Computed values

Calculations on a neutral Se-on-S antisite in a sheet of B6C3SeS2 (36-atom cell) with PBEsol (remark: doubtful) yield an ionization energy of 4.66 eV.

Calculations on the (11-20) surface of MgCdSSe in P3m1 (8.3 Å film) with r²SCAN yield an ionization energy of 6.53 eV.

Experiment gives the (110) surface of InSb (F-43m) an ionisation energy of 4.77 eV (single crystal, (110) face, 300 K, p-type, 5e14 cm-3, photoelectric emission). Calculations on a (110)-oriented surface of InSb (11.7 Å film) with LDA yield an ionization energy of 4.74 eV.

With HSE06, we obtain for a (11-20) film of AsP (about 9 Å thick) an ionization energy of 5.25 eV.

With HSE06, we obtain for a (100)-oriented surface of GaAl2As3 in I-4m2, #119 (10.1 Å film) an ionization energy of 5.64 eV.

Calculations on a free-standing 2D crystal of CdI2-type HfSe2 (5 layers) with LDA yield an ionization energy of 5.63 eV.

Calculations on a (100)-oriented surface of LiCuS2 in Pnnm, #58 (11.7 Å film) with PBEsol yield an ionization energy of 5.86 eV.

With BLYP, we obtain for a (10-10)-oriented surface of 2H-AlP (6.7 Å film) an ionization energy of 5.51 eV.

With r²SCAN+rVV10, we obtain for a free-standing 2D crystal of MoSSe in Cm, #8 (5 layers) (remark: doubtful) an ionization energy of 5.40 eV.

Calculations on a (11-20)-oriented surface of ordered Al0.5Ga0.5P in P3m1, #156 (9.7 Å film) with MS2 yield an ionization energy of 5.87 eV.

With PBEsol, we obtain for the (11-20) surface of GaAlNAs in R3m (7.1 Å film) an ionization energy of 4.89 eV.

Calculations on the (0001) surface of α-Al2O3 in R-3c (6.6 Å film) with PBE yield an ionization energy of 6.86 eV.

With PBE, we obtain for a (11-20)-oriented surface of 3R-CuInO2 (6.7 Å film) an ionization energy of 4.74 eV.

Experimentally, AlN (P63mc) has an ionisation energy of 9.5 eV (air-exposed epitaxial film, unchanged after sputter and anneal, synchrotron ARUPS). Calculations on the (110) surface of AlN in Fm-3m (5.7 Å film) with HSE06 yield an ionization energy of 5.42 eV.

Calculations on a (100) film of KMgBi (about 7 Å thick (on the ordered crystal's own axes), with In for the outermost K) with r²SCAN yield an ionization energy of 4.64 eV.

With PBE, we obtain for a (010)-oriented surface of ordered Hf0.25Zr0.75O2 in Immm, #71 (6.9 Å film) an ionization energy of 7.31 eV.

Calculations on the (010) surface of Pb2O3 in Cmcm (11.1 Å film) with vdW-DF2 yield an ionization energy of 5.34 eV.

With TPSS, we obtain for a free-standing 2D crystal of GeSb2Se2Te2 in R3m, #160 (2 layers) (remark: doubtful) an ionization energy of 4.67 eV.

Calculations on the (11-20) surface of InAl4P5 in R3m (3.9 Å film) with PBEsol yield an ionization energy of 5.91 eV.

With PBEsol, we obtain for a (100)-oriented surface of SnSi5 in I-4m2, #119 (7.9 Å film, hydrogen-capped) an ionization energy of 4.46 eV.

Calculations on a free-standing 2D crystal of Hf3SnSe2S6 with HSE06 yield an ionization energy of 6.88 eV.

With rev-vdW-DF2, we obtain for a free-standing 2D crystal of ordered Sn0.5Ge0.5Se in P21/m, #11 (2 layers) an ionization energy of 4.93 eV.

Calculations on a (11-20)-oriented surface of ZnSiN2 in R-3m, #166 (8.5 Å film) with LDA yield an ionization energy of 5.50 eV.

With PBE+D3, we obtain for a free-standing 2D crystal of ordered Sb2S1.5Se1.5 in P2/m, #10 (1 layer) an ionization energy of 5.49 eV.